Computed values

## ferroelectric o-phase (Pca21) ZrO₂ (001) layer between two grounded Nb (110) contacts, single-domain ferroelectric 8 cation planes thick, misfit taken up by straining bcc Nb, abrupt interfaces, taking P = 0 for cubic fluorite
LDA on r2SCAN+rVV10 geometries results
remark: not checked against measurements
out-of-plane electric field in the film (negative if it opposes the polarization): -1.4 MV/cm